We ran r²SCAN on Ag3 Mo1 Ru3 W1 [Amm2] and found that its atomic volume is 15 Å³ per atom.
We ran PBEsol on MgRuAl [Pmmm] and found that its atomic volume is 18 Å³ per atom.
When Au1 Se2 Y1 [C2/m] is calculated with HSE06, the atomic volume is 31 Å³ per atom.
When AlBP2 [Pmn21] is calculated with AM05, the atomic volume is 16 Å³ per atom.
When B3 V1 [R3̄m] is calculated with r2SCAN+SOC, the atomic volume is 8 Å³ per atom.
When TaP [I41md] (+0.8% biaxial strain in the (001) plane) is calculated with Hartree-Fock+SOC, the atomic volume is 17 Å³ per atom.
When Cd1 O6 Pt1 Sn2 [Cmmm] (P = 1.5 GPa) is calculated with r²SCAN, the atomic volume is 12 Å³ per atom.
We ran SevenNet-0 (machine-learned potential) on Cu1 Mn3 N1 [P4̄m2] (remark: doubtful) and found that its atomic volume is 11 Å³ per atom.